Crystal	Symmetry	System	Method	Remark	log₁₀ cv for 50% Br trapping at 100 °C (cv in vacancies per host atom)	log₁₀ cv for 50% Br trapping at 400 °C (cv in vacancies per host atom)	log₁₀ cv for 50% Br trapping at 800 °C (cv in vacancies per host atom)
Mo3Si	Pm-3n	one Br atom captured by the Mo monovacancy	PBEsol on rescaled r2SCAN geometries	not checked against measurements; the small cell strains the interstitial, raising its energy	-101.0	-56.3	-35.7
CoSi	P2_13	one Br atom captured by the Si monovacancy	PBEsol on rescaled r2SCAN geometries	not checked against measurements; the small cell strains the interstitial, raising its energy	-113.4	-62.9	-39.5